First-principles data

Q: What does r2SCAN give for interstitial Li in monoclinic HfO2 (P21/c) (charge +1, atom: Hf with 7 O at 2.10 to 2.22 Å and 1 Li at 2.60 Å, 2.6 Å from the defect)?
A: The Hf Bader charge q (ground state) is 2.63 e and the Δq$_{Bader}$(Hf) relative to the pristine bulk is -0.02 e.